cubic GaN(111)B deposited on cubic BP(111)A, coincidence cell 4 was studied in r²SCAN+rVV10, where its reversible work per unit area to separate the interface into two free surfaces equals 4.71 J m-2, its minimum film–substrate interatomic distance equals 1.59 Å and its potential step due to the interface dipole equals -1.33 eV.

Hf3Sb on amorphous SiO2 was studied in r²SCAN (remark: a learned potential made the glass), where its metal gate effective work function equals 4.020 eV and its metal work function after separation from the dielectric equals 3.850 eV.

Within r²SCAN with HSE06 band edges, LaSi on a Si(100) substrate, with interfacial Y (remark: this method failed its lab check) is found to have an electron Schottky barrier of 0.21 eV and a hole Schottky barrier of 0.91 eV.

Within r²SCAN, Li on an In2AsP(110) substrate is found to have an interfacial energy σ of -2.96 J m-2.

Within r²SCAN+rVV10, monolayer h-BN on Os(0001) is found to have an unrelaxed separation energy per unit area of 0.426 J m-2, a vertical distance between the monolayer and the surface of 3.559 Å, a WF of the contact of 5.443 eV and a vacuum level shift on adding the 2D layer of -0.862 eV.

Within r²SCAN+rVV10, P4/mmm TaRu(110) on I-42d SiO2(101) is found to have a shortest distance across the interface of 2.02 Å.

tetragonal LaOCl(001) deposited on cubic Fe(100) was studied in r²SCAN+rVV10 (remark: this method missed its lab check), where its static εzz of the film (z along the normal) equals 10.5.

Fm-3m TmN(100) on I-42m Ag2BaGeS4(001) was studied in r²SCAN+rVV10, where its work per unit area to separate the interface into two free surfaces equals 0.77 J m-2, its shortest distance across the interface equals 2.26 Å and its interfacial dipole shift equals -0.73 eV.

Within a dielectric-dependent hybrid + SOC, the junction between β-Al0.25Ga1.75O3 and β-Ga2O3, pseudomorphic on β-Al0.75In0.25GaO3(−201) (remark: this method failed a lab check: barrier for holes) is found to have a valence band offset (β-Al0.25Ga1.75O3 relative to β-Ga2O3) of -0.019 eV.

Within r²SCAN+rVV10, Fm-3m Ag(111) on P63/mmc BaNiO3(10-10) (remark: this method failed a lab check: work of separation) is found to have a work per unit area to separate the interface into two free surfaces of 0.56 J m-2.

Within r²SCAN, Mo5Si3 on an InAlP2(110) substrate is found to have an interfacial energy σ of 1.47 J m-2.

ZrCu5 on AlGaN2(0001) was studied in r²SCAN with HSE06 band edges (remark: this method failed its lab check), where its electron Schottky barrier equals 1.56 eV and its hole Schottky barrier equals 2.63 eV.

tetragonal CuAl2(110) deposited on cubic HfO2(111) was studied in r²SCAN+rVV10, where its shortest distance across the interface equals 1.82 Å and its interfacial dipole shift equals 1.22 eV.

Within HSE06 + SOC, Al0.4375Ga0.5625Sb/In0.875Al0.125As on GaSb(001) is found to have a conduction band offset (In0.875Al0.125As relative to Al0.4375Ga0.5625Sb) of -1.101 eV, a valence band offset (Al0.4375Ga0.5625Sb relative to In0.875Al0.125As) of 0.430 eV, a calculated bandgap of Al0.4375Ga0.5625Sb of 1.120 eV and a calculated bandgap of In0.875Al0.125As of 0.448 eV.

the Si0.5Ge0.5/Ge(001) heterojunction with O incorporated interstitially at the interface (1.55 x 10^14 cm^-2) was studied in r²SCAN (remark: the alloy is an ordered stand-in), where its E_seg (from bulk Ge) equals -1.78 eV, its E_seg (relative to bulk Si0.5Ge0.5) equals 0.00 eV, its ΔE for impurity transfer (bulk Ge → bulk Si0.5Ge0.5) equals -1.78 eV and its change in the band offsets of Si0.5Ge0.5 relative to Ge equals 0.05 eV.

Within r²SCAN+rVV10, F-43m ZnTe(110) on F-43m TiPtGe(110) is found to have a work per unit area to separate the interface into two free surfaces of 2.03 J m-2, a shortest distance across the interface of 2.43 Å and an interfacial dipole shift of -0.28 eV.